Computed values

Compound; Space group; System; Theory; Result; measured
MgGa2SnAs4; I-4; -; r2SCAN+rVV10; "density ρ 4.88 g/cm³; E_compound − E_competing phases 20 meV/atom; energy of cohesion 3.35 eV/atom"; -
Bi2FeO6; P4_2/mnm, No. 136; -; r2SCAN+rVV10; "density ρ 8.14 g/cm³; E_compound − E_competing phases 82 meV/atom; energy of cohesion 4.20 eV/atom; density of states at the Fermi energy 0.23 per eV per atom"; -
Cu2HgGeSe2S2; C2; -; r2SCAN meta-GGA; "density ρ 6.01 g/cm³; E_compound − E_competing phases 19 meV/atom; energy of cohesion 3.22 eV/atom"; -
In2Pd2Sc; P-3m1, No. 164; -; r2SCAN meta-GGA; "density ρ 8.13 g/cm³; E_compound − E_competing phases 6 meV/atom; energy of cohesion 4.15 eV/atom; density of states at the Fermi energy 0.32 per eV per atom"; -
Al8K8Li31O32; P1, No. 1; -; r2SCAN meta-GGA; "density ρ 2.37 g/cm³; E_compound − E_competing phases 24 meV/atom; energy of cohesion 4.51 eV/atom"; -
Cl18Cs2Nb6Pb; R-3, No. 148; -; r2SCAN+rVV10; "density ρ 4.11 g/cm³; E_compound − E_competing phases -23 meV/atom; energy of cohesion 4.30 eV/atom"; -
Al3SiU2; R-3m, No. 166; -; r2SCAN meta-GGA; "density ρ 8.61 g/cm³; E_compound − E_competing phases 12 meV/atom; energy of cohesion 4.71 eV/atom; density of states at the Fermi energy 0.55 per eV per atom"; -
Co2Si-type dinickel germanide; -; -; r2SCAN meta-GGA; "density ρ 9.10 g/cm³; E_compound − E_competing phases 3 meV/atom; energy of cohesion 4.65 eV/atom; density of states at the Fermi energy 0.51 per eV per atom"; -
AlGeTe; R-3m, No. 166; -; r2SCAN+rVV10; "density ρ 4.47 g/cm³; E_compound − E_competing phases -27 meV/atom; energy of cohesion 3.77 eV/atom"; -
NSi36Ti18; Amm2, No. 38; spin-unpolarized; r2SCAN meta-GGA; "density ρ 4.04 g/cm³; energy of cohesion 5.17 eV/atom; density of states at the Fermi energy 0.286 per eV per atom"; -
Ge3O8Sn; P3_221, No. 154; -; r2SCAN meta-GGA; "density ρ 4.47 g/cm³; E_compound − E_competing phases 145 meV/atom; energy of cohesion 4.82 eV/atom"; -
CuPt3Y2; R-3m, No. 166; -; r2SCAN meta-GGA; "density ρ 12.69 g/cm³; E_compound − E_competing phases 35 meV/atom; energy of cohesion 5.89 eV/atom; density of states at the Fermi energy 0.53 per eV per atom"; -
orthorhombic I; Cmce; -; r2SCAN+rVV10; "density ρ 5.18 g/cm³; E_compound − E_competing phases 0 meV/atom; energy of cohesion 1.45 eV/atom"; density = 4.94 g/cm³, cohesive energy = 1.11 eV per atom (298 K)
Dy3Ru4U2; C2/m, No. 12; -; r2SCAN meta-GGA; "density ρ 11.54 g/cm³; E_compound − E_competing phases 38 meV/atom; density of states at the Fermi energy 0.67 per eV per atom"; -
S2Sb2Se; Pnma, No. 62; -; r2SCAN+rVV10; "density ρ 4.57 g/cm³; E_compound − E_competing phases 89 meV/atom; energy of cohesion 3.11 eV/atom"; -
Mg11PtSr; C2/m, No. 12; -; r2SCAN meta-GGA; "density ρ 3.05 g/cm³; E_compound − E_competing phases 35 meV/atom; energy of cohesion 2.22 eV/atom; density of states at the Fermi energy 0.54 per eV per atom"; -